First-principles data

Formula, Symmetry, Case, Functional, Mean isomer shift δ with respect to metallic ruthenium [mm/s]
K3Ru2O6, R3, 99Ru Mössbauer spectrum, r2SCAN, -0.10